DFT results

HSE06 on r²SCAN geometries predicts that a Ga atom (bonded to 4 O; 3.17 Å from the defect) at an O vacancy holding one H (charge +1; as H on metal; the missing O was bonded to 1 In and 3 Ga; nearest metals Ga at 2.1 Å, Ga at 2.1 Å, In at 2.2 Å, Ga at 2.4 Å and Ga at 3.2 Å) in a-In-Ga-O (cation ratio In:Ga = 1:2) (remark: such values missed their lab check; a learned potential made the glass) has a quadrupole coupling C_Q of ⁷¹Ga of 17.3 MHz.

transition-state theory on r²SCAN+rVV10 gives the reaction [CHO2]* + Ru(tmm)(CO)3 → [CHO2]Ru(tmm)(CO)2* + CO (Ru(tmm)(CO)3 = tricarbonyl(trimethylenemethane)ruthenium) at a full inhibitor layer of HCOOH (bound by HCOOH → CHO2* + ½ H2; 7.6 per nm²) on bare Ru(0001) (1.57 nm² cell, gas at 10 Pa) (remark: not checked against measurements; an unconfirmed saddle; with estimated vibrations) a log10 of the net rate per site in s⁻¹, ignoring competing reactions (150 °C) of -23.8, a log10 of the net rate per site in s⁻¹, ignoring competing reactions (250 °C) of -19.5 and a log10 of the net rate per site in s⁻¹, ignoring competing reactions (350 °C) of -16.5.

PBEsol on rescaled r²SCAN geometries gives a free-standing 5.01 nm thick (100) film of Cu (Fm-3m) (28 atomic layers) a density of states at the Fermi level of 0.298 states/(eV atom).

PBEsol gives Au vacancy in AuAl (P21/m) (cell with β = 92°) (remark: the same calculation in r2SCAN missed its lab check on diffusion in compounds; a lower path may exist) a migration barrier (along b) of 0.83 eV and an activation energy of diffusion, formation plus migration (along b, stoichiometric crystal at 300 °C) of 1.74 eV.

rev-vdW-DF2//r²SCAN+rVV10 predicts that the reaction OH* + tBuCOOH → O2CtBu* + H2O (tBuCOOH = pivalic acid) on OH-terminated amorphous SiO₂ (4.1 OH nm⁻²) (1.45 nm² cell) (remark: r2SCAN+rVV10 missed its lab check on barriers; one patch of a glass that a learned potential made; the saddle covers only part of the step; the slab has a lower form) has an activation barrier (from the adsorbed state) of 1.19 eV and a transition-state energy (relative to the separated reactants) of -0.04 eV.

transition-state theory on rev-vdW-DF2//r²SCAN+rVV10 predicts that the reaction BH2* + H* → BH* + H2(g) (elimination from an adsorbed fragment; the group's H leaves with the other site's H) at the two atoms of one dimer (Ge-BH2 and Ge-H) on H-terminated Si(001)-(2×1) except at the reaction site (2.36 nm² cell) (remark: not checked against measurements; other bonds change too; the surface rearranged as it relaxed) has a log10 of the rate constant of crossing the barrier in s⁻¹ (from the start of the path, 400 °C) of 3.9, a log10 of the rate constant of crossing the barrier in s⁻¹ (from the start of the path, 600 °C) of 6.5, a log10 of the rate constant of crossing the barrier in s⁻¹ (from the start of the path, 800 °C) of 8.0 and a log10 of the rate constant of crossing the barrier in s⁻¹ (from the start of the path, 1000 °C) of 9.1.

rev-vdW-DF2 predicts that oxygen atom bound to the bare niobium(110) surface (coverage 0.81 per nm²) (remark: the same calculation in r2SCAN+rVV10 missed its lab check) has an adsorption energy (negative if bound) of -7.96 eV and an adsorption energy (against half a free O2 molecule) of -4.88 eV.

r²SCAN+rVV10 gives a slab model of the orthorhombic Pca21 Hf₀.₅Zr₀.₅O₂ (011) surface (free-standing, 5 cation layers) (polar axis c, Hf and Zr in alternate planes, bare) (remark: not checked against measurements; includes the effect of the field from its faces' net charge; it may have no barrier to the lower form; only metastable) an excess energy per surface area (mean of both faces, relative to the crystal) of 2.019 J/m², an energy relative to the bulk monoclinic (P21/c) phase of 983.5 meV per cation and an energy above the lowest structure found for this film of 32 meV per cation.

HSE06 + Boltzmann transport with a constant mean free path predicts that 1T-Nb₂CS₂ (r2SCAN structure) (remark: the same calculation in r2SCAN missed its lab check; without dispersion, so weakly bound layers or chains may lie too far apart; so anisotropic that a polycrystal's value can lie far from the mean; numerically unsure, as it hardly conducts in one direction) has an ordinary weak-field Hall coefficient at 295 K (negative if electron-like) (field along a) of -5.46 ×10⁻¹⁰ m³/C, an ordinary weak-field Hall coefficient at 295 K (negative if electron-like) (field along c) of -5.28 ×10⁻¹⁰ m³/C and an ordinary weak-field Hall coefficient at 295 K (negative if electron-like) (averaged over directions) of -5.40 ×10⁻¹⁰ m³/C.

ωB97M-V/C-PCM//B3LYP-D4 predicts that Ge–O bond cleavage in Ge(OH)₃-OGeH₃ (a cluster model of GeO₂) by HF together with H₃O⁺ in aqueous solution (3 further explicit waters, etchant at 1 mol/L, its parts already together, an alternative to the lowest path found, associative path) (remark: this method missed its lab check) has a Gibbs energy barrier at 25 °C (largest rise from the reactants or any minimum reached first) of 47.3 kJ/mol.

LAK gives CaGa2 (P63/mmc) (r2SCAN structure) a mean Fermi velocity of 6.35 ×10⁵ m/s.

PBE0-D3(BJ)//ωB97X-D3(BJ) predicts that the product complex for the gas-phase ligand-exchange reaction In(CH₃)₃ + AlI₃ → In(CH₃)₂I + Al(CH₃)I₂ (singlet) (remark: not checked against measurements) has an enthalpy at 298 K relative to the separated reactants of -171.4 kJ/mol.

r²SCAN predicts that an O atom (bonded to 1 In, 1 Ga and 1 Zn; 3.26 Å from the defect) at an O vacancy (charge 0; the missing O was bonded to 4 In; nearest metals In at 1.7 Å, In at 2.1 Å, In at 2.2 Å, In at 2.4 Å and Ga at 3.4 Å) in amorphous multicomponent oxide with In, Ga and Zn cations in a mole ratio of 3:1:2 (remark: not checked against measurements; a learned potential made the glass; includes a lasting rearrangement of the glass; with the core hole its sign may differ) has an initial-state O 1s binding-energy shift (relative to its element's mean in the defect-free film) of -0.03 eV and an initial-state O 1s binding-energy shift (relative to the same atom without the defect) of 0.12 eV.

r²SCAN-D4//ωB97X-D3(BJ) predicts that gaseous Ni(NMe2) (name: (dimethylamido)nickel) (remark: not checked against measurements; a ground state's spin is unsure) has an adiabatic electron affinity of 0.85 eV and an anion vertical detachment energy of 0.97 eV.

r²SCAN gives an O atom (bonded to 2 In, 1 Ga and 1 Zn; 3.52 Å from the defect) at an O vacancy holding one H (charge +1; as H on metal; the missing O was bonded to 2 In and 2 Zn; nearest metals In at 2.1 Å, In at 2.3 Å, Zn at 2.5 Å, Zn at 3.1 Å and In at 3.7 Å) in amorphous multicomponent oxide with In, Ga and Zn cations in a mole ratio of 2:1:2 (remark: such values missed their lab check; a learned potential made the glass) a quadrupole coupling C_Q of ¹⁷O of 0.92 MHz and a field-gradient asymmetry η of 0.22.

rev-vdW-DF2 predicts that TaI₅* on Si-terminated TaSi₂(101̄2) (remark: this method missed its lab check; some starts fell apart, so it may be short-lived) has an adsorption energy (negative if bound) of -2.84 eV and a formation energy (against Ta(s), HI(g) and H2(g)) of -6.21 eV.

HSE06-D3//r²SCAN+rVV10 predicts that AuMe3(PMe3) adsorbed on hydroxylated α-Al2O3(0001), with 15.3 bridging OH per nm² (coverage 0.73 per nm², intact) (remark: not checked against measurements) has an adsorption energy (negative if bound) of -1.27 eV.

ωB97M-V//ωB97X-D3(BJ) gives dissociative electron capture by gaseous NiF₂ to give NiF⁻ and atomic fluorine (remark: not checked against measurements; a ground state's spin is unsure; an electronic state is unsure) a thermochemical threshold energy at 0 K of 3.59 eV.

harmonic transition-state theory on r²SCAN+rVV10//rev-vdW-DF2 predicts that the reaction SiCl3N(CH3)2* → N(CH3)2* + SiCl3* on Si-terminated CoSi2(111) (remark: the same calculation in rev-vdW-DF2 missed its lab check on barriers; only an estimate, as no saddle converged) has a log10 of the forward rate constant in s⁻¹ (200 °C) of -0.9, a log10 of the forward rate constant in s⁻¹ (300 °C) of 1.2, a log10 of the forward rate constant in s⁻¹ (400 °C) of 2.8, a log10 of the backward rate constant in s⁻¹ (300 °C, per site at unit coverages) of -6.6 and a log10 of the reaction probability per collision from the gas (300 °C) of -11.0.

B2GP-PLYP-D3(BJ)//ωB97X-D3(BJ) predicts that the gas-phase electron–SiF₂ClI collision process yielding the SiF₂I⁺ fragment ion, a neutral Cl atom and 2 free electrons (remark: not checked against measurements) has a thermochemical threshold energy at 0 K of 12.78 eV.

r²SCAN+rVV10 gives (Li, Zr)-codoped w-GaN with Li on 2.08% and Zr on 4.17% of cation sites (stress-free, one quasi-random Ga45Zr2LiN48 cell, lowest unconstrained path found for polarization reversal in 48 formula units) (remark: not checked against measurements) a switching barrier of 110.1 meV per formula unit.

PBEsol on r²SCAN+rVV10 geometries gives Sr₂TiO₄ in the Ruddlesden-Popper structure with lanthanum and sodium dopants on strontium sites (1 La and 1 Na in 4 formula units) (lowest arrangement found, stress-free, space group Cm, the ideal Ruddlesden-Popper cell's axes a ≤ b) (remark: this method missed its lab check) an optical permittivity along a of 5.14, an optical permittivity along b of 5.14 and an optical permittivity along c of 4.75.

r²SCAN+rVV10 predicts that an isolated slab with 8 metal-atom layers built from bulk P42/nmc HfO₂ in the (112) orientation (indexed on a 3.6 × 3.6 × 5.2 Å cell, with 1 NH3 taken up on each face per 36 Å² cell) (remark: the same calculation in HSE06 missed its lab check; it may have no barrier to the lower form; sensitive to the arrangement of H; only metastable; the k-mesh can miss a band edge) has an ionisation energy (from the bulk band edge, mean of both faces) of 7.42 eV.

HSE06 on r²SCAN geometries gives an O atom (bonded to 1 In, 1 Ga and 2 Zn at 1.84 to 2.34 Å) in amorphous multicomponent oxide with In, Ga and Zn cations in a mole ratio of 1:3:6 (defect-free, quenched sample 1) (remark: such values missed their lab check; a learned potential made the glass) a quadrupole coupling C_Q of ¹⁷O of -3.51 MHz.